compound & system & theory & remark & result \\
\hline
low-density amorphous structure of InGaZnO$_4$ at 5.53 grams per cubic centimetre & Ga atom (neighbours O at 1.85, 1.86, 1.93, 2.01 and 2.18 Å; nearest metal Zn at 2.77 Å; 3.26 Å from the defect) at interstitial H (charge 0; as H on metal; nearest metals Zn at 1.8 Å, Zn at 1.8 Å, Zn at 2.8 Å, Ga at 3.1 Å and Ga at 3.1 Å) & LAK on r2SCAN geometries & a learned potential made the glass; the structure isn't a minimum in HSE06; the isotropic part lacks core polarization; this form is never the stable one in HSE06 & isotropic component of the ⁶⁹Ga hyperfine coupling tensor -46.5 MHz; smallest-magnitude principal component of the ⁶⁹Ga HFC tensor -44.2 MHz; gallium-69 principal hyperfine parameter A of intermediate magnitude -47.1 MHz; largest-magnitude principal value of the ⁶⁹Ga hyperfine tensor -48.2 MHz \\
(111) SrTiO$_3$/CaZrO$_3$ perovskite SL & 2 and 2 cation planes in turn, stress-free, space group R3, pseudocubic axes a ≤ b ≤ c, single domain at 0 K and fixed strain & r2SCAN+rVV10 with PBEsol's Born charges and ε∞ & this method missed its lab check; the cell is polar, so this may be a frozen ferroelectric's response; omits the quantum motion that keeps real SrTiO3 non-polar & isotropic average of the static dielectric tensor 39.0; out-of-plane static dielectric constant 37.4; static dielectric tensor component ε$_{aa}$ 38.9; static relative permittivity along the b axis 38.9; static dielectric tensor component ε$_{cc}$ 39.1 \\
a-In–Ga–Zn–O with cation ratio In:Ga:Zn = 10:1:1 & O atom (bonded to 3 In and 1 Ga; 2.67 Å from the defect) at interstitial H (charge +1; as a hydroxyl; nearest metals In at 2.5 Å, In at 2.7 Å, Ga at 2.7 Å, In at 2.8 Å and In at 2.9 Å) & LAK on r2SCAN geometries & such values missed their lab check; a learned potential made the glass; includes a lasting rearrangement of the glass & C_Q(¹⁷O) -1.91 MHz \\
the reaction Al(CH3)3Cl* → Al(CH3)3* + Cl* on Al/Co-terminated CoAl(110) & - & optB88-vdW//rev-vdW-DF2 & this method puts whole depositions too far uphill & reaction energy with each species adsorbed separately -0.49 eV \\